Ge, H interstitial complexed with a lattice vacancy, at the measured lattice, charge -1, atom: Ge with 1 H at 1.54 Å and 3 Ge at 2.43 to 2.44 Å, 1.5 Å from the defect by r²SCAN ΔSCF (remark: such values missed their lab check; the ground state's spin is unsure; one k-point can split like atoms by about 0.3 eV) => Ge 2p binding energy shift with respect to the pristine bulk -0.30 eV, Ge 2p BE shift due to initial-state effects, relative to the perfect lattice -0.38 eV, screening contribution to the Ge 2p binding-energy shift with respect to the pristine crystal 0.08 eV